BaPt4In6 (#121), (001) surface plane, slab thickness = 10.0 Å by r2SCAN → mean distance to the nearest neighbour 2.727 Å, distance between the film's outermost nuclei 9.196 Å, shortest distance between two atoms 2.605 Å
SrCaSe4 (P4/nbm) by r2SCAN → elastic constant C44 26.05 GPa, Poisson's ratio (Hill average) 0.249, longitudinal speed of sound in a polycrystal 4.291 km/s, transverse speed of sound in a polycrystal 2.481 km/s, elastic Debye temperature 276.0 K
delta-Sb2Te, Ag at the Sb position (site 3 of 3), 16.7% Ag doping by rVV10 → density of states within about 0.4 eV of the Fermi level 0.534 states/eV per atom
SrYAu2Zn2 (#164), (11-20) surface plane, slab thickness = 9.1 Å by PBEsol (remark: doubtful) → density of states within about 0.2 eV of the Fermi level 0.765 states/eV per atom
Pb4SnTe5 (#139), (100) surface plane, slab thickness = 9.1 Å by r2SCAN+rVV10 → surface energy 0.40 J/m2
CaRhGa3 (#107), neutral Ga vacancy defect (8-fold site), 25 atoms/cell by r2SCAN → density of states within about 0.4 eV of the Fermi level 0.488 states/eV per atom
NaTePO5 (#2) by PBEsol (remark: doubtful) → hole mass (harmonic mean over directions) 1.159 m_e
In3NP2 (P3m1), neutral N vacancy, under +0.8% of biaxial strain in the (0001) plane ({111} on the underlying cubic axes), 24-atom cell by PBEsol → mean outward shift of the defect site's first shell of neighbours 0.028 Å, largest shift of a host atom 0.532 Å
MnAu7In2Sb2 (#139), neutral Sb on the In site, 24 atoms per supercell, pure elements as reference by TM (remark: not the ground state; doubtful: it includes the strain energy of another functional's geometry) → formation energy 0.09 eV
Mo2GaC (#160), (11-20) surface plane, slab thickness = 4.5 Å by PBEsol → work function 4.16 eV
ordered Sn0.125Ge0.625Si0.25 (#82) by PBEsol → shear modulus (Hill average) 47.38 GPa, Young's modulus (Hill average) 116.1 GPa, elastic constant C11 117.0 GPa, elastic constant C12 46.76 GPa, elastic constant C13 47.47 GPa, elastic constant C33 116.5 GPa
Li2TlBiCl6 (R-3), Na substituting for Li, 1 in 6 by HSE06 → calculated widest gap near the Fermi level 4.259 eV, calculated gap between filled and empty levels 4.259 eV
stannite Cu2HgSiTe4, Mo at the Si position, site fraction 1/5 by vdW-DF → substitution energy 1.21 eV
CaAu2In2 (I4/mmm), (100) surface, 8.6 Å film by HSE06 → calculated band gap 0.00 eV
Sr3Rh2Zn (#167), Ca at the Sr position, site fraction 1/12 by r2SCAN+SOC (remark: doubtful: it includes the strain energy of another functional's geometry) → substitution energy -0.06 eV
Ag4Hg2Sn2S5ClSe2 (#8), two widely spaced dopants by r2SCAN (remark: doubtful) → interaction energy of the pair (negative for attraction) -0.741 eV
Al2B3P4As (#8) by PBEsol (remark: doubtful: it relaxed to a cell whose proportions differ from the given one's by over 8%) → density of states within about 0.4 eV of the Fermi level 0.134 states/eV per atom
BaNi3P2 (#12), (100) surface plane, slab thickness = 6.6 Å by r2SCAN → surface energy 0.98 J/m2
RuNiCuAl2 (#107), (100) surface plane, slab thickness = 8.9 Å by PBEsol → surface energy 2.52 J/m2
RbZnP (#187) by PBEsol → calculated smallest direct gap 0.767 eV
Ca2Co4Ga5Ge (#8), near configuration by PET-MAD-S 1.6 (machine-learned potential) → interaction energy of the pair (negative for attraction) -0.121 eV
MnCo2 (#63), (010) surface plane, slab thickness = 6.3 Å by r2SCAN → density of states within about 0.2 eV of the Fermi level 1.188 states/eV per atom, spin polarisation near the Fermi level -63.25 %, largest spin moment on one atom 3.267 μB
Ba4Au3Al (#25), neutral Ba vacancy defect (site 4 of 4), 32 atoms/cell by optPBE-vdW → density of states within about 0.4 eV of the Fermi level 0.764 states/eV per atom
L10 CoNi, (110) surface plane, slab thickness = 6.9 Å by PBEsol+DMFT → calculated band gap 0.00 eV
Sc3Cu (#62), Li at the Cu position, site fraction 1/8 by SevenNet-l3i5 (machine-learned potential) → substitution energy 1.32 eV
GdSnO (P4/nmm) by HSE06 → spin polarisation near the Fermi level 7.28 %, largest spin moment on one atom 6.939 μB
PrCu2Sn2 (P4/nmm), (100) surface, 4.4 Å film by PBEsol+SOC → net magnetic moment 0.45 μB/atom
LaPtAuAl2, film, in (100) orientation,, ~9 Å thick, indexed on the ordered crystal's axes by MGGAC → work function 3.95 eV
zinc metastannate (ZnSnO3) (#155), neutral F interstitial, 40 atoms/cell by DD-r2SCANH → calculated gap between filled and empty levels 0.000 eV, net spin moment of the cell 1 μB, largest spin moment on one atom 0.112 μB
ordered HgSe0.2Te0.8 (#82), (100) surface plane, slab thickness = 20.3 Å by HSE06 → ionization energy 5.43 eV
ordered In0.4Ga0.6As0.2Sb0.8 (#44), (010) surface plane, slab thickness = 6.6 Å by HISS → calculated band gap 0.49 eV
Y3IrPtAgIn3 (#143) by HSE12s → density of states within about 0.4 eV of the Fermi level 0.453 states/eV per atom